Simulation summary

formula  symmetry  method  result
Sn2MoO6  Cc, #9  r2SCAN+U  computed least direct gap 1.10 eV
CsBiMn4Te3  Amm2  HSE06  computed least direct gap 2.00 eV; computed band gap with spin-orbit coupling 1.88 eV; density 4.56 g/cm³; energy above competing phases -16 meV/atom
V2SiO6  P21/c, #14  r2SCAN+U  computed least direct gap 1.19 eV
Ag3GaSnO5  C2/m, #12  r2SCAN+rVV10  computed least direct gap 0.07 eV